We ran HISS on aluminum substituting for a threefold-coordinated silicon atom bonded to three nitrogen atoms close to the interface of SiO2 on Si3N4 (z = 2.0 Å into amorphous Si3N4, with z = 0 at interface 1) (remark: one site in one model; a metastable level in HSE06; the glass itself may hold the carrier; a nearby site is lower; a lower state of another sort isn't counted; the same calculation in HSE06 missed its lab check) and found that its -1/-2 CTL referenced to the VBM of amorphous Si3N4 is 4.98 eV and its -2/-3 CTL referenced to the VBM of amorphous Si3N4 is 4.75 eV.